Crystal & Space group & System & Functional & Remark & Formation energy [eV] \\
\hline
ordered PtSe1.5Te0.5 & P-3m1 & neutral Se self-interstitial, pure-element reservoirs, 36-atom supercell & rev-vdW-DF2 & doubtful: it includes the strain energy of another functional's geometry & 3.3 \\
In3Ga3As5Sb & P3m1 & neutral vacancy on the As sublattice (site 2 of 5), pure-element reservoirs, 48-atom supercell & r²SCAN & - & 3.1 \\